clean molybdenum (110) versus OH-terminated amorphous SiO2 (4.1 OH/nm²), initial uptake of bis(tert-butylimido)bis(dimethylamido)molybdenum after the inhibitor butanal (100 Pa; a layer with a one-molecule gap in each cell wherever it stays), precursor at 10 Pa by transition-state theory on optB88-vdW//r2SCAN+rVV10 (no better than guessing on published processes) (remark: r2SCAN+rVV10 missed its lab check on sticking probabilities; first steps on ideal surfaces, not a film's selectivity; one patch of a glass that a learned potential made; the slab has a lower form; this approach missed its lab check on selectivity; uptake on Mo(110) may be too low; uptake on SiO2 may be too high) → log10 uptake rate on Mo(110) minus log10 uptake rate on SiO2 at 150 °C -59.4, log10 uptake rate on Mo(110) minus log10 uptake rate on SiO2 at 250 °C -50.2, log10 uptake rate on Mo(110) minus log10 uptake rate on SiO2 at 350 °C -43.9